Simulation summary

Ce2InGe2 in P4/mbm by DFT-PBEsol → average DOS within approximately ±0.4 eV of the Fermi level 3.276 states/eV per atom, spin polarization around the Fermi energy 47.12 %, largest atomic spin magnetic moment 0.560 Bohr magnetons
ScNi2Zn in P4/mmm by hybrid DFT (HSE06) → average DOS within approximately ±0.4 eV of the Fermi level 0.260 states/eV per atom
Sr2MgPd3Ge4 in P-4m2, neutral Mg-on-Ge antisite (site 1 of 3), 30-atom cell by DFT (r2SCAN) → average DOS within approximately ±0.4 eV of the Fermi level 0.447 states/eV per atom
ordered In1.5Ga1.5S4 in Imm2, V(S) (q = 0) center (site 2 of 4), simulation box of 28 atoms by DFT-PBEsol → average DOS within approximately ±0.4 eV of the Fermi level 0.231 states/eV per atom